First-principles data

| compound | symmetry | functional | remark | highest zone-center phonon frequency [cm⁻¹] |
|---|---|---|---|---|
| Co2Al2Ge | P-3m1 | SevenNet-0 (machine-learned potential) | without LO-TO splitting | 329 |
| Ti3NbAl2 | P-3m1 | r2SCAN | without LO-TO splitting | 355 |